At the DFT-r2SCAN level, F bound to the Ni vacancy in nickel disilicide (Fm$\bar{3}$m) (F neighboring 2 Si, after a single Si hop from its own site to one normally held by Ni) shows a shortest F-Si interatomic distance of 1.74 angstrom and a F offset from the closest perfect-lattice Si position (a vacancy) of 1.23 angstrom.